DFT results

DFT (r2SCAN) predicts that SrCu2Sb2 (#129) has an Im ε_inter at ħω = 3 eV of 16 and an Im ε_inter at ħω = 5 eV of 6.9.
DFT (r2SCAN) gives Cu2Si (#63) an Im ε_inter at ħω = 3 eV of 16 and an Im ε_inter at ħω = 5 eV of 6.8.
DFT (r2SCAN) predicts that Y12Cu6Al (#204) has an Im ε_inter at ħω = 3 eV of 8.0 and an Im ε_inter at ħω = 5 eV of 5.7.
DFT (r2SCAN) predicts that Ti3Fe2In (P4/mmm) has an Im ε_inter at ħω = 0.5 eV of 47, an Im ε_inter at ħω = 0.75 eV of 30, an Im ε_inter at ħω = 1 eV of 25, an Im ε_inter at ħω = 1.25 eV of 24, an Im ε_inter at ħω = 1.5 eV of 28 and an Im ε_inter at ħω = 2 eV of 23.
DFT (r2SCAN) predicts that CaSn (#139) has an Im ε_inter at ħω = 3 eV of 11 and an Im ε_inter at ħω = 5 eV of 6.5.
DFT (r2SCAN) predicts that MgSc6S8 (#225) has an Im ε_inter at ħω = 0.5 eV of 1.3, an Im ε_inter at ħω = 0.75 eV of 0.82, an Im ε_inter at ħω = 1 eV of 1.9, an Im ε_inter at ħω = 1.25 eV of 4.6, an Im ε_inter at ħω = 1.5 eV of 3.1 and an Im ε_inter at ħω = 2 eV of 0.89.
DFT (r2SCAN) predicts that HfZr2Ni2 (#127) has an Im ε_inter at ħω = 3 eV of 13 and an Im ε_inter at ħω = 5 eV of 8.1.
r²SCAN+rVV10 predicts that La3SiBr3 (#214) has an Im ε_inter at ħω = 0.5 eV of 34, an Im ε_inter at ħω = 0.75 eV of 18, an Im ε_inter at ħω = 1 eV of 11, an Im ε_inter at ħω = 1.25 eV of 6.7, an Im ε_inter at ħω = 1.5 eV of 4.2 and an Im ε_inter at ħω = 2 eV of 3.3.
DFT (r2SCAN) predicts that Pd2PtSb (F-43m) has an Im ε_inter at ħω = 3 eV of 8.1 and an Im ε_inter at ħω = 5 eV of 5.8.
DFT (r2SCAN) gives MoNiP (Pnma) an Im ε_inter at ħω = 0.5 eV of 64, an Im ε_inter at ħω = 0.75 eV of 36, an Im ε_inter at ħω = 1 eV of 32, an Im ε_inter at ħω = 1.25 eV of 26, an Im ε_inter at ħω = 1.5 eV of 24 and an Im ε_inter at ħω = 2 eV of 21.
r²SCAN+U+rVV10 predicts that Cs3Cu2CdBr9 (#164) has an Im ε_inter at ħω = 3 eV of 0.75 and an Im ε_inter at ħω = 5 eV of 1.0.
DFT (r2SCAN) gives Sc6C2OS3 (#12) an Im ε_inter at ħω = 3 eV of 5.9 and an Im ε_inter at ħω = 5 eV of 7.1.
DFT (r2SCAN) predicts that Ta2V3Pt (P63/mmc) has an Im ε_inter at ħω = 3 eV of 16 and an Im ε_inter at ħω = 5 eV of 15.
DFT (r2SCAN) gives Ag5Se2S (#44) an Im ε_inter at ħω = 3 eV of 4.5 and an Im ε_inter at ħω = 5 eV of 7.1.
DFT (r2SCAN) gives Ti5Si2As (#140) an Im ε_inter at ħω = 0.5 eV of 71, an Im ε_inter at ħω = 0.75 eV of 35, an Im ε_inter at ħω = 1 eV of 29, an Im ε_inter at ħω = 1.25 eV of 23, an Im ε_inter at ħω = 1.5 eV of 21 and an Im ε_inter at ħω = 2 eV of 17.
DFT (r2SCAN) gives ZrTi4Ru5 (#123) an Im ε_inter at ħω = 3 eV of 27 and an Im ε_inter at ħω = 5 eV of 15.
r²SCAN+rVV10 gives La4PtSe2S (#10) an Im ε_inter at ħω = 0.5 eV of 37, an Im ε_inter at ħω = 0.75 eV of 26, an Im ε_inter at ħω = 1 eV of 16, an Im ε_inter at ħω = 1.25 eV of 11, an Im ε_inter at ħω = 1.5 eV of 9.2 and an Im ε_inter at ħω = 2 eV of 3.8.
DFT (r2SCAN) gives ZrPtZn11 (C2/m) an Im ε_inter at ħω = 3 eV of 22 and an Im ε_inter at ħω = 5 eV of 6.6.
DFT (r2SCAN) gives Ta5GaGe2 (#140) an Im ε_inter at ħω = 3 eV of 15 and an Im ε_inter at ħω = 5 eV of 12.
r²SCAN+rVV10 gives TaRh2Te6 (#12) an Im ε_inter at ħω = 3 eV of 12 and an Im ε_inter at ħω = 5 eV of 6.7.
DFT (r2SCAN) predicts that Sc5HfP6 (C2/m) has an Im ε_inter at ħω = 3 eV of 12 and an Im ε_inter at ħω = 5 eV of 9.7.
DFT (r2SCAN) predicts that CaGaAl (#62) has an Im ε_inter at ħω = 0.5 eV of 30, an Im ε_inter at ħω = 0.75 eV of 21, an Im ε_inter at ħω = 1 eV of 31, an Im ε_inter at ħω = 1.25 eV of 27, an Im ε_inter at ħω = 1.5 eV of 26 and an Im ε_inter at ħω = 2 eV of 27.
DFT (r2SCAN) predicts that HfPd2Si2 (I4/mmm) has an Im ε_inter at ħω = 0.5 eV of 46, an Im ε_inter at ħω = 0.75 eV of 20, an Im ε_inter at ħω = 1 eV of 16, an Im ε_inter at ħω = 1.25 eV of 12, an Im ε_inter at ħω = 1.5 eV of 13 and an Im ε_inter at ħω = 2 eV of 16.
DFT (r2SCAN) gives ScGeSe (P4/nmm) an Im ε_inter at ħω = 3 eV of 17 and an Im ε_inter at ħω = 5 eV of 10.